When the (110) surface plane of MoRh4 intermetallic (#87) (film thickness 12.8 Å) is calculated with optB86b-vdW (remark: doubtful: it includes the strain energy of another functional's geometry), the surface energy γ is 2.97 J/m2.
When the V_Se (q = 0) defect (site 4 of 4) in BaGe3Se4 (#6) (periodic cell with 32 atoms) is calculated with optB88-vdW, the computed width of the largest electronic gap close to EF is 0.473 eV and the computed ε(lowest unoccupied) − ε(highest occupied) is 0.473 eV.
We ran r2SCAN meta-GGA on SrAgVTe3 (P21/m) and found that its D(E) averaged from about 0.4 eV below to about 0.4 eV above EF is 0.466 states/eV per atom, its spin polarization ratio near the Fermi energy is 79.52 % and its max. atomic spin moment ms is 2.244 Bohr magnetons.
We ran HSE06 hybrid DFT on the (010) surface plane of La2AgCu intermetallic (#31) (film thickness 22.4 Å) and found that its D(E) averaged from about 0.2 eV below to about 0.2 eV above EF is 0.626 states/eV per atom.
We ran GW (G0W0@r2SCAN) on the magnesium zinc oxide Mg4Zn3O7 (#44) and found that its computed width of the largest electronic gap close to EF is 4.591 eV and its computed ε(lowest unoccupied) − ε(highest occupied) is 4.591 eV.
We ran HSE06 hybrid DFT on CsGdTe4 (P4/nbm) and found that its net magnetic moment μ is 1.17 μB per atom.
When the V_Ru (q = 0) defect in Zr2RuGa8 intermetallic (#123) (periodic cell with 44 atoms) is calculated with DFT-LDA, the D(E) averaged from about 0.4 eV below to about 0.4 eV above EF is 0.388 states/eV per atom.
When the H_i (q = 0) defect in Sn2Ge5C (#6) (periodic cell with 32 atoms) is calculated with r2SCAN meta-GGA, the D(E) averaged from about 0.4 eV below to about 0.4 eV above EF is 0.167 states/eV per atom.
When the B_C defect in CdCN2 (#166) (1 out of 16) is calculated with DFT (PBEsol), the substitution energy E_sub is 0.26 eV.
We ran DFT (PBEsol) on the nickel copper tin antimonide Ni2Cu4Sn7Sb (#6) and found that its average distance d_avg from Sn to the 6 nearest atoms is 2.761 Å and its average distance d_avg from Sb to the 6 nearest atoms is 2.802 Å.
When the (010) surface plane of Sr5Ca intermetallic (#59) (film thickness 6.2 Å) is calculated with DFT (PBEsol), the surface energy γ is 0.47 J/m2.
When the (100) surface of KSnBr3 (Cmcm) (4.3 Å film) is calculated with DFT (PBEsol), the electron affinity is 2.70 eV.
We ran DFT (PBEsol) on the Ga_Al (q = 0) defect (site 3 of 3) in indium gallium aluminum arsenide In2Ga2Al3As7 (#8) (56-atom supercell, referenced to the pure elements) and found that its E_f is 0.27 eV.
We ran r2SCAN0 on the Sb_Po defect in La2S2Po (#164) (1 out of 6) (remark: doubtful: a hybrid seldom loses a moment, so this one has probably kept a false state from its start) and found that its computed width of the largest electronic gap close to EF is 2.085 eV, its computed ε(lowest unoccupied) − ε(highest occupied) is 0.000 eV, its net spin magnetic moment per cell is 0.000 Bohr magnetons and its max. atomic spin moment ms is 0.000 Bohr magnetons.
We ran DFT (PBEsol) on a (001) surface slab of Sr2Sn intermetallic (~10 Å thick, outermost Sr replaced by Ba) and found that its nearest-neighbor distance averaged over all atoms is 3.316 Å, its vertical distance between the top and bottom atoms is 8.821 Å and its nearest-neighbour distance from a substitution site to the rest of the slab is 3.360 Å.
When Al2CuAsSe2 (#22) is calculated with DFT (PBEsol) (remark: doubtful: it relaxed to a cell whose proportions differ from the given one's by over 8%), the c33 is 98.96 GPa, the c44 is 40.42 GPa, the VRH Poisson's ratio is 0.312, the longitudinal wave speed cL in a polycrystal is 5.086 km/s, the vt (polycrystal) is 2.659 km/s and the ΘD (elastic) is 316.3 K.
We ran rMS-RPBEl on a 2D form of Pt2S3Se (#10) (N = 2 layers) and found that its electron affinity is 4.40 eV.
When the Pt_Fe (q = 0) defect (next to 4 Fe and 8 Pd) in Fe3PtPd2 intermetallic (#47) (36-atom supercell, referenced to the pure elements) is calculated with r2SCAN meta-GGA, the E_f is -0.24 eV.
We ran HSE06 hybrid DFT on the Pt_i (q = 0) defect in Sr2Ir3PtGa4 intermetallic (#115) (periodic cell with 30 atoms) and found that its D(E) averaged from about 0.4 eV below to about 0.4 eV above EF is 0.288 states/eV per atom.
When the barium scandium gold telluride BaScAuTe3 (#11) is calculated with HSEsol, the computed electronic band gap is 0.70 eV.
When a 2D form of PtSnS2Se2 (#8) (N = 4 layers) is calculated with rVV10, the cleaving energy is 0.45 J/m2.
We ran DFT-LDA on the iridium nickel tin germanide Ir7NiSn2Ge2 (#8) and found that its D(E) averaged from about 0.4 eV below to about 0.4 eV above EF is 0.688 states/eV per atom.
We ran r2SCAN meta-GGA on the (110) surface of InTaO3 (C2/m) (12.5 Å film) and found that its IP is 5.87 eV.
When HgCd4S4Se (#160) is calculated with DFT (PBEsol), the conduction-band effective mass is 0.06 m_0.
We ran HSE06 hybrid DFT on Zn2PAt (#122) and found that its computed minimum direct band gap is 2.091 eV.
We ran vdW-DF3-opt2 on the Bi_Sn defect in TaSn2 intermetallic (#151) (1 out of 18) and found that its D(E) averaged from about 0.4 eV below to about 0.4 eV above EF is 0.444 states/eV per atom.
When the (10-10) surface plane of Fe2Co intermetallic (#164) (film thickness 10.3 Å) is calculated with DFT (PBEsol), the surface energy γ is 3.03 J/m2.
When the Bi_Gd defect in A-Gd2O3 (1 out of 12) is calculated with DFT (PBEsol), the lattice parameter a is 3.712 Å, the cell length c is 5.861 Å, the mean dopant–neighbour distance over the 7 closest atoms is 2.474 Å and the atomic volume change ΔΩ/Ω0 is 0.967 %.
We ran PBEsol+DMFT on Mg substituting for Mn in Heusler Co2MnGa (Fm-3m) (1 in 8) and found that its largest local d moment surviving at long times in the paramagnet is 3.307 Bohr magnetons and its largest unscreened (instantaneous) d-shell local moment is 3.519 Bohr magnetons.
We ran r2SCAN meta-GGA on the (001) surface plane of Au3Ag2In2 intermetallic (#12) (film thickness 12.9 Å) and found that its D(E) averaged from about 0.2 eV below to about 0.2 eV above EF is 0.284 states/eV per atom.
We ran r2SCAN meta-GGA on the Ga_Zn defect (site 3 of 6) in Zn6Mg2S5Se3 (#156) (1 out of 18) and found that its lattice parameter a is 3.946 Å, its cell length c is 25.76 Å, its mean dopant–neighbour distance over the 4 closest atoms is 2.527 Å and its atomic volume change ΔΩ/Ω0 is 0.924 %.
When the hafnium selenide HfSe2 (#166) is calculated with SCAN+rVV10, the E_f is -1.46 eV atom⁻¹.